Calculated properties

formula	symmetry	case	theory	remark	effective mass of electrons [m_e]
tetragonal NbScMg4O8	I-4	-	DFT (LDA)	-	0.55
orthorhombic ordered Ge0.25Si0.75	Pmn21	(001) plane strained biaxially by +1.5%	GFN1-xTB (tight binding)	doubtful: the gap is so narrow that the bands may be inverted	0.34